compound, space group, system, functional, remark, result, experiment
Cr1 Na1 O2, C2/m, "+3% strain along [001], no Poisson relaxation", DFT-r2SCAN, -, total magnetic moment per atom 0.0 μB/atom, -
S1 Se1 Zr1, P3m1, -, rev-vdW-DF2, -, calculated electronic band gap 0.5 eV, "S1 Se1 Zr1 (P-3m1): band gap = 1.46 eV (single crystal, n-type, approximate)"
Ga1 In2 Sb3, I-4m2, -, DFT-PBEsol, doubtful, c44 28.56 GPa; Hill-averaged Poisson ratio 0.295; empirical-model Hv 3.242 GPa; v_L (polycrystal) 3.616 km s⁻¹; transverse acoustic velocity v_T in polycrystalline form 1.950 km s⁻¹; Debye temperature Θ_D from the average sound velocity 202.9 K, -
Ni1 O1, R-3m, -, DFT-r2SCAN, -, maximum site-projected spin moment 1.572 μ_B, "ordered moment = 2 μB (rhombohedral, for Ni, neutron diffraction)"
Al1 As1 Ga1 N1, R3m, uniaxial strain ε = -0.5% along [0001], DFT-PBE, -, average transverse strain 0.129 %, -
Al3 N4 Sc1, P3m1, pressurized to 8 GPa, DFT-PBEsol, -, reciprocal of the direction-averaged inverse hole effective mass 1.261 m0, -
B1 Co1, Pnma, -, DFT-r2SCAN, -, longest B–X distance (X = first-shell neighbor) 2.128 Å, -
Al1 Cu2 In1 O4, C2/m, -, DFT-PBEsol, -, average electron effective mass 0.52 m0, -